When orthorhombic KScBr4 (space group Cmmm, No. 65) is calculated with PBEsol, the directionally averaged hole effective mass (harmonic mean) is 2.230 m₀.